- Ba₆Co₂ON₆ (R-3): r2SCAN meta-GGA relative change in magnetic moment per unit volumetric strain, (dM/M)/(dV/V) 0.08, hydrostatic bulk modulus 54.0 GPa
- TiMn₆Al₅ (Immm): r2SCAN meta-GGA relative change in magnetic moment per unit volumetric strain, (dM/M)/(dV/V) 0.97, hydrostatic bulk modulus 92.0 GPa
- BaFe2Al3 (Cmcm): r2SCAN meta-GGA relative change in magnetic moment per unit volumetric strain, (dM/M)/(dV/V) 0.85, hydrostatic bulk modulus 68.8 GPa
- Fe4InSb12 (Im-3): r2SCAN meta-GGA relative change in magnetic moment per unit volumetric strain, (dM/M)/(dV/V) 2.81, hydrostatic bulk modulus 72.5 GPa
- La₄Mn₅Si₄O₂₂ (C2/m): r2SCAN+U relative change in magnetic moment per unit volumetric strain, (dM/M)/(dV/V) 0.21, hydrostatic bulk modulus 140 GPa
- Co₃Ni₇ (Amm2): r2SCAN meta-GGA relative change in magnetic moment per unit volumetric strain, (dM/M)/(dV/V) 0.48, hydrostatic bulk modulus 219 GPa
- Ta₃FeAl₂C (Fd-3m): r2SCAN meta-GGA relative change in magnetic moment per unit volumetric strain, (dM/M)/(dV/V) 3.60, hydrostatic bulk modulus 208 GPa
- Y₂ZnTe (Cmcm): r2SCAN+rVV10 relative change in magnetic moment per unit volumetric strain, (dM/M)/(dV/V) 2.12, hydrostatic bulk modulus 64.5 GPa
- Mn₃RhSe₆ (R3): r2SCAN meta-GGA relative change in magnetic moment per unit volumetric strain, (dM/M)/(dV/V) 0.59, hydrostatic bulk modulus 76.2 GPa
- LaCrAsO (P4/nmm): r2SCAN meta-GGA relative change in magnetic moment per unit volumetric strain, (dM/M)/(dV/V) 0.56, hydrostatic bulk modulus 77.5 GPa
- Ba₃Bi₂MnO₉ (P-3m1): r2SCAN+U relative change in magnetic moment per unit volumetric strain, (dM/M)/(dV/V) 1.27, hydrostatic bulk modulus 128 GPa
- Mn₂Pd₄Pt₃ (C2/m): r2SCAN meta-GGA relative change in magnetic moment per unit volumetric strain, (dM/M)/(dV/V) 0.36, hydrostatic bulk modulus 187 GPa